Calculated properties

half-Heusler MgNiSb (F4̄3m, No. 216) by DFT (PBEsol) → density of states within about 0.2 eV of the Fermi level 0.474 states/eV per atom, mean Fermi velocity 6.831 10⁵ m/s, Drude plasma energy (mean over directions) 5.917 eV, resistivity times mean free path, ρλ (mean over directions) 10.34 10⁻¹⁶ Ω m²
monoclinic BiSb₃S₄Se₂ (Cm, No. 8) by r²SCAN+D3(BJ) → hole mass (harmonic mean over directions) 0.764 m_e, highest zone-centre vibration of the computed cell 278.7 cm⁻¹
tetragonal Mo₅RhAl₂ (P4̄m2, No. 115) by r²SCAN+SOC → volume 15.0 Å³ per atom
hexagonal NbPtSi (P6₃mc, No. 186) by DFT-LDA → energy of formation -0.67 eV per atom
monoclinic Sr₄PbTe₄Se (Cm, No. 8) by r2SCAN meta-GGA → volume 35.9 Å³ per atom
monoclinic Ba₄AsSbBr₂ (P2/m, No. 10) by PET-MAD-S 1.6 (machine-learned potential) → energy of formation -1.93 eV per atom
monoclinic In₃AlNP₃ (Cm, No. 8), +1.8% shear strain between [001] and [010] by r2SCAN meta-GGA → calculated band gap 0.00 eV
orthorhombic MoCoRh₅Ge (Pmmm, No. 47) by DFT (PBEsol) → elastic Debye temperature 466.6 K